DFT results

formula; space group; system; method; remark; result
hexagonal gallium nitride; -; (Cd_Ga–P_N) defect complex, charge 0, spin 1/2, about Cs symmetry, nucleus: P with 3 Ga at 2.22 to 2.23 Å and 1 Cd at 2.42 Å, part of the defect and with the most spin; hybrid DFT (HSE06); -; "net unpaired spin inside the atomic Voronoi polyhedron 0.496 electrons; PAW-sphere s spin population of the atom 0.011 electrons; Np↑ − Np↓ in the atom's PAW sphere 0.300 electrons"
monoclinic hafnium oxide; P2₁/c, monoclinic; (C_O–Lu_Hf) defect complex, charge +2, spin 1/2, on the O site with 3 Hf at a mean 2.08 Å, about C1 symmetry, nucleus: Hf with 6 O at 2.03 to 2.28 Å and 1 C at 2.50 Å, 2.5 Å from the atom with the most spin; hybrid DFT (HSE06); -; "net unpaired spin inside the atomic Voronoi polyhedron 0.052 electrons; PAW-sphere s spin population of the atom 0.002 electrons; Np↑ − Np↓ in the atom's PAW sphere 0.004 electrons; integrated d spin density inside the atomic PAW sphere 0.038 electrons"
low quartz (silica); -; (S_O–Va_O) defect complex, charge -1, spin 1/2, about C1 symmetry, nucleus: Si with 4 O at 1.58 to 1.62 Å, 5.18 Å from the atom with the most spin; DD-PBE0 on HSE06 geometries; a lower, rearranged state exists; net unpaired spin inside the atomic Voronoi polyhedron 0.006 electrons
bixbyite yttrium oxide; -; (Ca_Y–N_O) defect complex, charge +1, spin 1/2, on the Y site with 6 O at a mean 2.28 Å, about C1 symmetry, nucleus: Y with 5 O at 2.21 to 2.33 Å and 1 N at 2.61 Å, 2.61 Å from the atom with the most spin; DD-PBE0 on HSE06 geometries; -; net unpaired spin inside the atomic Voronoi polyhedron 0.015 electrons